In7Se10 (R32, #155)
functional: r²SCAN+rVV10
effective hole mass parallel to the ab plane: 4.1 m_e
hole effective mass along the c axis: 4.6 m_e

MgZn4Co6O16 (Cm)
functional: r²SCAN+U
effective mass of holes in the b direction: 6.8 m_e
hole effective mass along the a axis: 10 m_e

In2ZrBr4Cl2 (C2/m, #12)
functional: r²SCAN+rVV10
hole effective mass m_h* at 19° from [001]: 0.50 m_e
hole effective mass m_h* at 19° from the (100) normal: 0.56 m_e
effective mass of holes in the b direction: 2.4 m_e

Rb2CeYS4 (P2/m)
functional: r²SCAN+rVV10
effective mass of holes in the b direction: 17 m_e